First-principles data

Within transition-state theory on rev-vdW-DF2//r²SCAN+rVV10, methoxo(methyl)bis(methylcyclopentadienyl)hafnium adsorbed on a full inhibitor layer of trimethoxy(propyl)silane (bound by Si(nPr)(OMe)3 + H* → SiC5H13O2* + CH4O; 2.8 per nm²) on amorphous SiO2 surface bearing 4.1 OH groups per nm² (1.45 nm² cell, gas at 10 Pa) (remark: not checked against measurements; one patch of a glass that a learned potential made; the slab has a lower form; with estimated vibrations) is found to have a log10 of the fractional coverage of physisorbed or chemisorbed intact molecules in equilibrium with the gas at 250 °C, not counting reactions of -9.4.